DFT results

crystal, space group, system, theory, workfunction [eV]
Sr2ZnAl3, Cm, "(001)-oriented surface, top layer Sr, then Al", r²SCAN, 2.65